Formula & Case & Functional & Remark & q (E$_{VBM}$ ≤ E$_F$ ≤ E$_{CBM}$, In$_{0.5}$Ga$_{0.5}$As) [e] \\
\hline
As dangling bond (backed by one Al, one Ga and one In) with added OH near the interface of Al2O3 on As-terminated In0.5Ga0.5As(001) & 1.1 Å into the In0.5Ga0.5As from interface 1, the upper As-terminated (001) face of In0.5Ga0.5As against Al2O3 & HISS & one site in one model; shallow levels aren't counted; a lower structure may be missing; the passivant doesn't stay bonded at the defect; the defect moves or rebonds away from this site & 0.00 \\